BEEF-vdW on rev-vdW-DF2 geometries predicts that an ordered monolayer of the phosphonic acid C7H9O3P (R-PO(OH)2 → RPO3H* + H*, R = benzyl, H* on a surface anion) on bare Cu2O(111) (3.23 molecules per nm², 1 per cell) (remark: not checked against measurements; a non-stoichiometric surface may be more stable; includes a rearrangement of the surface) has a ΔE_rxn per molecule (vs uncoated surface + gas, negative if favourable) of -2.13 eV.

r2SCAN+rVV10 on rev-vdW-DF2 geometries predicts that an ordered monolayer of the phosphonic acid C8H19O3P (R-PO(OH)2 → RPO3H* + ½ H2, R = octyl) on bare TiN(100) surface (3.74 molecules per nm², 1 per cell) (remark: not checked against measurements) has a ΔE_rxn per molecule (vs uncoated surface + gas, negative if favourable) of -3.99 eV and a work function of the bare surface of 2.80 eV.